DFT results

Within DFT (PBEsol), Co3Ir4V (No. 139) is found to have a density of states within about 0.2 eV of the Fermi level of 1.129 states/eV per atom, a spin polarisation near the Fermi level of 1.92 %, a shear modulus (Hill average) of 181.1 GPa, a Young's modulus (Hill average) of 447.8 GPa, an elastic constant C11 of 447.0 GPa and an elastic constant C12 of 168.1 GPa. Cu3NaSe2 (No. 166) (constrained to the NaCu3Te2 lattice) was studied in DFT (r2SCAN), where its density of states within about 0.2 eV of the Fermi level equals 0.242 states/eV per atom. AgPd5 (No. 12) (+2% (001) biaxial strain) was studied in DFT (PBEsol), where its density of states within about 0.2 eV of the Fermi level equals 1.725 states/eV per atom, its energy relative to the unstrained cell equals 10.56 meV/atom and its mean in-plane stress, positive in tension equals 5.408 GPa. MnFeSe3 (No. 11) was studied in AM05, where its density of states within about 0.2 eV of the Fermi level equals 0.893 states/eV per atom, its spin polarisation near the Fermi level equals -56.22 % and its largest spin moment on one atom equals 2.689 μB. Within AM05, Al2Co4FeW (No. 166) is found to have a density of states within about 0.2 eV of the Fermi level of 0.957 states/eV per atom, a spin polarisation near the Fermi level of -28.70 % and a largest spin moment on one atom of 2.825 μB. cubic AlPt3 (+2% (111) biaxial strain, out-of-plane dimension fixed) was studied in optB88-vdW, where its density of states within about 0.2 eV of the Fermi level equals 0.758 states/eV per atom, its mean Fermi velocity equals 3.674 10⁵ m/s, its energy relative to the unstrained cell equals 17.66 meV/atom and its mean in-plane stress, positive in tension equals 8.856 GPa. Within AM05, Ni2Al3 (I4/mmm) (+1.2% uniaxial strain along [100]) is found to have a density of states within about 0.2 eV of the Fermi level of 0.267 states/eV per atom. CoZr2Sb (No. 11) was studied in DFT (PBEsol), where its density of states within about 0.2 eV of the Fermi level equals 0.766 states/eV per atom, its shear modulus (Hill average) equals 60.03 GPa, its Young's modulus (Hill average) equals 156.4 GPa, its Poisson's ratio (Hill average) equals 0.303, its longitudinal speed of sound in a polycrystal equals 5.199 km/s and its transverse speed of sound in a polycrystal equals 2.764 km/s.